{"compound": "TiRuAl2", "space_group": "F-43m, #216", "system": "(001) plane strained biaxially by +1.2%", "method": "PET-MAD-S 1.6 (machine-learned potential)", "E_strain [meV per atom]": 1.598, "mean biaxial stress (tension positive) [GPa]": 1.564}
{"compound": "Ti6Ga2As", "space_group": "P-62m, #189", "method": "PBEsol", "DOS near E_F (about ±0.2 eV) [states/eV per atom]": 0.802, "shear modulus (VRH average) [GPa]": 74.35, "modulus of elasticity (Hill average) [GPa]": 188.8, "elastic constant C11 [GPa]": 237.1, "elastic constant C12 [GPa]": 84.04, "elastic constant C13 [GPa]": 100.6}
{"compound": "Hg2SiSe3S", "space_group": "P1, #1", "method": "PBEsol", "K_0 [GPa]": 35}
{"compound": "InGa2Al3Sb6", "space_group": "P3m1, #156", "system": "+2% (11-20) biaxial strain, out-of-plane dimension fixed", "method": "r2SCAN", "E_strain [meV per atom]": 9.317, "mean biaxial stress (tension positive) [GPa]": 2.364}
{"compound": "ScGa5N6", "space_group": "P3m1, #156", "method": "PBEsol", "heat of formation [eV/atom]": -0.74}
{"compound": "Ti2Se3", "space_group": "R-3c, #167", "system": "(0001) plane strained biaxially by +1%", "method": "HISS", "lowest optical phonon frequency at Γ (imaginary shown as negative) [cm⁻¹]": 96.46}
{"compound": "zinc-blende CdTe", "system": "uniaxially strained by +1.6% along [110]", "method": "LDA", "E_strain [meV per atom]": 1.073, "σ_uniaxial (tensile > 0) [GPa]": 0.668}
{"compound": "Ba2MgF6", "space_group": "I4/mmm, #139", "method": "r2SCAN", "volume per atom [A^3/atom]": 14.8}
{"compound": "monoclinic SiAs", "system": "under 1.5 GPa pressure", "method": "r2SCAN+D3(BJ)", "remark": "without LO-TO splitting", "highest phonon wavenumber at q = 0 (without LO–TO splitting) [cm⁻¹]": 530}
{"compound": "LaSi2TaO8", "space_group": "I-4m2, #119", "method": "PBEsol", "heat of formation [eV/atom]": -2.91}
{"compound": "infinite-layer SrCuO2", "space_group": "P4/mmm", "system": "+4.5% shear strain between [110] and [001]", "method": "HSE06", "DOS near E_F (about ±0.2 eV) [states/eV per atom]": 0.140, "E_strain [meV per atom]": 4.215, "shear component of the stress tensor [GPa]": 2.278}
{"compound": "Lu2SiSe", "space_group": "R-3m, #166", "method": "LDA", "DOS near E_F (about ±0.2 eV) [states/eV per atom]": 0.231, "avg. Fermi velocity v_F [10⁵ m/s]": 5.099}